First-principles data

| formula | symmetry | method | highest phonon frequency at q = 0 for the cell used in the calculation [1/cm] |
|---|---|---|---|
| silicon dioxide | C2/m, #12 | r2SCAN | 990.5 |
| Rb2KPdCl2F4 | I4/m, #87 | PET-MAD-S 1.6 (machine-learned potential) | 491.1 |